Computed values

* SrPt$_2$O$_6$ (P$\bar{3}$1m, trigonal), without spin polarization: DFT (r2SCAN) atomic volume 14.1 Å^3/atom